1. (001) InCuAu3 surface (space group P21/c), t_film = 8.3 Å: HSE06 (remark: doubtful: it includes the strain energy of another functional's geometry) surface energy 0.9 J/m²
2. (110) Al2CS surface (space group I-42d), t_film = 10.6 Å: HISS (remark: doubtful: it includes the strain energy of another functional's geometry) surface energy 1.7 J/m²
3. Pd2Pt4Mg2B, (101) slab, approximately 9 Å thick, {111} in cubic notation, with silver replacing the outermost magnesium: r2SCAN (remark: doubtful) density of states within about 0.2 eV of the Fermi level 0.542 states/eV per atom
4. SnNiCu2O4 (space group P2/m): HSE06 lattice constant a 5.368 Å, lattice constant b 3.166 Å, lattice constant c 6.053 Å, β of the conventional cell 108.0 °
5. Hg2CdTe3 (space group F222): PBEsol density of states within about 0.2 eV of the Fermi level 0.382 states/eV per atom
6. ordered HfSi0.5Ge0.5 (space group P4/mmm): PET-OMAD-S (machine-learned potential) elastic Debye temperature 288.3 K
7. NiCeSi4 (space group Cmcm): PBEsol (remark: doubtful: the average over energy may be far from the value at the Fermi level itself, and can even change the other way) density of states within about 0.4 eV of the Fermi level 0.690 states/eV per atom
8. Zn4FeSc5 (space group P4/mmm), aluminum at the zinc position (next to 8 Sc and 6 Zn), sublattice concentration 1/16: r2SCAN+rVV10 substitution energy -0.1 eV
9. NiRuSi (space group P3m1), zinc at the nickel position (next to 3 Ni, 6 Ru and 5 Si), sublattice concentration 1/12: r2SCAN lattice constant a 4.020 Å, lattice constant c 5.106 Å, mean distance from the doped site to its 14 nearest neighbours 2.689 Å, change in volume per atom 0.945 %
10. W2Ta3 (space group I4/mmm), niobium at the tungsten position, sublattice concentration 1/10: HSE06 density of states within about 0.4 eV of the Fermi level 0.801 states/eV per atom
11. (010) Y2Se2Te surface (space group Immm), t_film = 8.4 Å: PBEsol surface energy 0.4 J/m²
12. Sn2Au3Ca2 (space group C2/m), neutral tin-on-gold antisite (11-fold site), 42-atom host supercell, chemical potentials taken from the elemental phases: SevenNet-l3i5 (machine-learned potential) formation energy 0.7 eV
13. ordered AgInS0.5Se1.5 (space group C2): HSE06 mean distance from Se to its 4 nearest neighbours 2.641 Å
14. WSeTe (space group Pmmn), neutral selenium-on-tellurium antisite, 24-atom supercell: HSE06 calculated widest gap near the Fermi level 1.306 eV, calculated gap between filled and empty levels 1.306 eV
15. (010) AlZn5Sr6 surface (space group Cmmm), t_film = 16.2 Å: r2SCAN+D3(BJ)-ATM surface energy 0.7 J/m²
16. ordered CaPbTe0.5S1.5 (space group I4/mmm): HSE06 hole mass (harmonic mean over directions) 0.160 m_e, energy of mixing from CaPbTe2 and CaPbS2 in the P4/mmm structure 70.24 meV/atom
17. Cu3SbSe4 (space group P-43m), neutral Sb vacancy, 32-atom cell, from the pure elements: PBEsol formation energy 1.9 eV
18. (010) Al5Pd2Ba surface (space group Immm), t_film = 11.0 Å: r2SCAN+rVV10 surface energy 1.4 J/m²
19. Li2MnTeO6 (space group C2), neutral Te-on-Li antisite (6-fold site), 30-atom cell: r2SCAN net spin moment of the cell 10 μB, largest spin moment on one atom 3.330 μB
20. AlIn8As9 (space group Cm), close pair: r2SCAN interaction energy of the pair (negative for attraction) -0.003 eV
21. (110) In2Ge surface (space group Fm-3m), t_film = 4.8 Å: r2SCAN surface energy 0.5 J/m²
22. (10-10) PbZnYb surface (space group P63mc), t_film = 16.3 Å: LDA work function 4.4 eV
23. CuTa3 (space group Pm-3n), neutral tantalum-on-copper antisite, 32-atom host supercell, Ta-rich regime: r2SCAN formation energy -0.4 eV
24. chalcopyrite magnesium silicon arsenide, tin at the arsenic position, sublattice concentration 1/32: LDA net spin moment of the cell 1 μB, largest spin moment on one atom 0.412 μB
25. Mg8S6TeSe (space group I-42m): HSE06 onset of strong absorption (10 per μm) 4.958 eV, reflectance at 589 nm 12.27 %, refractive index at 589 nm 2.078, extinction coefficient at 589 nm 0.000, refractive index at 193 nm 2.871, extinction coefficient at 193 nm 1.309
26. NbW3 (space group P42/mmc), Ti substituting for Nb, 1 in 8: PBEsol substitution energy -0.1 eV
27. Au2Nb3 (space group I4/mmm), yttrium at the gold position, sublattice concentration 1/10: PET-OMat-S (machine-learned potential) substitution energy 0.7 eV
28. InPdTiMg (space group P4mm), cadmium at the indium position, sublattice concentration 1/8: vdW-DF-C09 density of states within about 0.4 eV of the Fermi level 0.795 states/eV per atom
29. (101) In2Ba3O4S2 surface (space group I4/mmm), t_film = 12.7 Å: PBEsol electron affinity 4.2 eV
30. ordered Ga0.875Al0.125As (space group R3), silicon at the gallium position (site 3 of 3), sublattice concentration 1/14: AM05 (remark: doubtful) net spin moment of the cell 0.482 μB, largest spin moment on one atom 0.032 μB
31. (010) CdAg2SiS3Te surface (space group Cm), t_film = 3.9 Å: TM (remark: doubtful: it includes the strain energy of another functional's geometry) surface energy 0.4 J/m²
32. cubic gallium nitride, gold at the gallium position, sublattice concentration 1/16: r2SCAN net spin moment of the cell 2 μB, largest spin moment on one atom 0.461 μB